With r²SCAN+rVV10, we obtain for the etch step *Rh + *O → RhO(g) (the Rh is an adatom, and takes O from the terrace) on Rh(111) with 1.0 O/nm² on the terrace (A = 0.99 nm² per surface cell) (remark: not checked against measurements; its electronic state is in doubt; r2SCAN+rVV10's magnetism here may be an artefact; the open-shell product is less sure) a reaction energy (to the separated products) of 4.58 eV and a desorption energy of the gaseous product of 4.38 eV.
Calculations on the reaction CH2CCHC(CH2)O* + O* → CH2C(O)CHCCH* + OH* on the Mo(110) surface with r²SCAN+rVV10//rev-vdW-DF2 (remark: not checked against measurements) yield a reaction energy (each species adsorbed separately) of 0.30 eV.
Calculations on the ligand transfer F* + HI → I* + HF, which hands I to a top Ga atom (originally bonded to 3 F and 2 O) on fluorinated β-Ga2O3 (010) surface with an F coverage of 11.6 nm⁻² (A = 1.37 nm² per surface cell) with HSE06-D3(BJ)//r²SCAN+rVV10 (remark: not checked against measurements; the ligand ends on another atom; the surface is metastable, as it has a lower form) yield a reaction energy (from the separated reactants to the separated products) of -0.77 eV and a desorption energy of the gaseous product of 0.59 eV.
With r²SCAN+rVV10, we obtain for the reaction HfCl4 → HfCl3* + Cl* at a full inhibitor layer of butylphosphonic acid (bound by BuPO3H2 → PC4H10O3* + ½ H2; 5.7 per nm²), less one molecule per cell, on bare Ru(0001) (1.57 nm² cell) (remark: not checked against measurements; the inhibitors move aside, over an unknown barrier; the reference layer relaxed to a lower form) a reaction energy (from the separated reactants to the adsorbed products) of -1.19 eV.
Calculations on the dissociation of adsorbed CH3 into adsorbed CH2 and H on Ni/Si-terminated NiSi(010) (b < a < c setting) with RPBE//rev-vdW-DF2 (remark: not checked against measurements) yield a reaction energy (each species adsorbed separately) of 0.09 eV.
Calculations on the reaction O-H* + HfI4 → O-HfI3* + HI on SiOCH, modeled as methylated amorphous SiO2 with 2.8 Si-CH3 and 1.4 OH per nm² (slab cell with a surface area of 1.45 nm²) with optB88-vdW//r²SCAN+rVV10 (remark: not checked against measurements; one patch of a glass that a learned potential made; the slab may have a lower form) yield a reaction energy (from the separated reactants to the adsorbed products) of -1.01 eV, a reaction energy (from the separated reactants to the separated products) of -0.53 eV, a reaction energy (from the separated reactants to the separated products, with the surface annealed) of -0.74 eV and a desorption energy of the gaseous product of 0.48 eV.
With optB88-vdW//r²SCAN+rVV10, we obtain for the reaction O-H* + MoCl5 → O-MoCl4* + HCl at a full inhibitor layer of aniline (bound by aniline + OH* → C6H6N* + H2O; 2.7 per nm²), less one molecule per cell, on amorphous TiO2 with 4.1 OH per nm² (1.46 nm² cell) (remark: not checked against measurements; its electronic state is in doubt; one patch of a glass that a learned potential made) a reaction energy (from the separated reactants to the separated products) of -0.49 eV.
With r²SCAN+rVV10, we obtain for the reaction Si-C + H2 → Si-H + H-C of one molecule with one Si-C bond in amorphous silicon oxycarbide with 9% C and no H (modelled as Si42C10O64) (lowest found in a search over such bonds) (remark: this method missed its lab check on reaction energies; the glass is a bond-switching model) a reaction energy (from the free gas and the empty glass, negative if favourable) of -1.30 eV.
With r²SCAN+rVV10, we obtain for the reaction RuO4 → RuO3* + O* at a full inhibitor layer of trimethoxy(propyl)silane (bound by Si(nPr)(OMe)3 → SiC5H13O2* + CH3O*; 1.7 per nm²), less one molecule per cell, on bare (100) face of TiN (slab cell with a surface area of 1.78 nm²) (remark: not checked against measurements; its electronic state is in doubt; other bonds change too) a reaction energy (from the separated reactants to the adsorbed products) of -9.27 eV.
With HSE06-D3(BJ)//r²SCAN+rVV10, we obtain for the reaction [C6H6N]* + AlMe2(OiPr) → Me* + [C6H6N]AlMe(OiPr) (AlMe2(OiPr) = isopropoxodimethylaluminium) at a full inhibitor layer of aniline (bound by aniline + OH* → C6H6N* + H2O; 4.5 per nm²) on amorphous Al2O3 with 7.2 OH/nm² (slab cell with a surface area of 1.11 nm²) (remark: not checked against measurements; one patch of a glass that a learned potential made; the slab has a lower form) a reaction energy (from the separated reactants to the adsorbed products) of -0.28 eV and a reaction energy (from the separated reactants to the separated products) of 0.62 eV.
Calculations on Al(CH3CH(CH2)CH3)(Me-amd)_ad → Al(Me-amd)_ad + CH3CH(CH2)CH3_ad on a NiAl(110) slab with a mixed Al/Ni top layer (Me-amd: N,N'-dimethylacetamidinate) with r²SCAN+rVV10//rev-vdW-DF2 (remark: this method puts whole depositions too far uphill) yield a reaction energy (each species adsorbed separately) of 0.56 eV.
With r²SCAN+rVV10//rev-vdW-DF2, we obtain for the reaction CH3CH2CH2CH2* → CH3CH2CH2CH* + H* on Co(0001) (remark: not checked against measurements) a reaction energy (each species adsorbed separately) of 0.20 eV.
With r²SCAN+rVV10, we obtain for the reaction Ru(tmm)(CO)3 → C7H5O3Ru* + H* (by C-H scission; Ru(tmm)(CO)3 = tricarbonyl(trimethylenemethane)ruthenium) on disordered RuO2 layer on Ru(0001), with 3.8 OH per nm² (a model of ruthenium's native oxide) (slab cell with a surface area of 1.57 nm²) (remark: not checked against measurements; one patch of a glass that a learned potential made) a reaction energy (from the separated reactants to the adsorbed products) of -0.24 eV.
With optB88-vdW//r²SCAN+rVV10, we obtain for the reaction Mo(MeCp)(CO)2(NO) → C8H6MoNO3* + H* (by C-H scission; Mo(MeCp)(CO)2(NO) = dicarbonyl(methylcyclopentadienyl)(nitrosyl)molybdenum) on pristine Pt(111) (slab cell with a surface area of 1.07 nm²) (remark: not checked against measurements; its electronic state is in doubt) a reaction energy (from the separated reactants to the adsorbed products) of -2.36 eV.
With optB88-vdW//rev-vdW-DF2, we obtain for the AlH(CH3)2* fragmentation step giving AlH(CH3)* + CH3* on a θ-CuAl2(001) slab terminated by Al (remark: this method puts whole depositions too far uphill) a reaction energy (each species adsorbed separately) of -0.15 eV.
With ωB97M-V//r²SCAN+rVV10, we obtain for the reaction Cl* + H* → HCl(g) (recombinative desorption; both atoms leave one Ge atom) with both atoms from the first of two neighbouring top atoms that aren't dimerised (GeH-Cl and GeH-H) on otherwise H-covered Si(001)-2×1, with its top two layers of Ge (lateral cell area of 2.36 nm²) (remark: not checked against measurements) a reaction energy (to the separated products) of 1.51 eV, a reaction energy (to the adsorbed products, before desorption) of 1.36 eV and a desorption energy of the gaseous product of 0.16 eV.